PBEsol ΔSCF on r²SCAN+rVV10 geometries gives a surface Hf atom (bonded to 3 O and 4 F, and to Cl of the adsorbate; 2.7 Å below the adsorbate-free surface's top heavy atom) beside intact adsorbed HCl on non-crystalline HfO2 carrying 6.7 fluorine atoms per nm² of surface (coverage 0.84 per nm²) (remark: its lab check passed, but had no case like this; one small patch, and a learned potential made the glass; the surface is metastable, as it has a lower form; at best metastable, as a reacted form is lower; less sure for a transition metal in a compound) a Hf 4f7/2 chemical shift referenced to the substrate's own Hf 4f7/2 line of 0.87 eV.